Computed values

At the mBJ level, tetragonal PbHf$_2$SiO$_8$ (I$\bar{4}$m2) shows an electron band mass of 0.85 m_e.
According to CHGNet 0.3.0 (machine-learned potential), Ti3NbN4 (I4/mmm) (-0.5% biaxial strain in the (110) plane) has an average volume per atom of 10 Å^3/atom.